monoclinic HfO2 in P21/c, interstitial Li, charge 0, spin 1/2, about C1 symmetry, nucleus: Hf with 7 O at 2.05 to 2.26 Å and 1 Li at 2.43 Å, with the most spin | r2SCAN on HSE06 geometries (remark: hardly checked against measurements for such a metal; this charge is never the stable one; the orbital term is left out, and may be large; the isotropic part lacks core polarization) | isotropic hyperfine coupling constant of ¹⁷⁷Hf -13.8 MHz | b(¹⁷⁷Hf) in A∥ = a + 2b 6.20 MHz